DFT results

Zn/GaN(10-10) (single adatom, bare surface), unreacted with the surface | rev-vdW-DF2 (remark: the same calculation in r2SCAN+rVV10 missed its lab check) | energy released on adsorbing a free atom from vacuum (positive if exothermic) 0.84 eV
isolated Zn adatom on Ir(111), unreacted with the surface | RPBE (remark: the same calculation in r2SCAN+rVV10 missed its lab check) | energy released on adsorbing a free atom from vacuum (positive if exothermic) 1.17 eV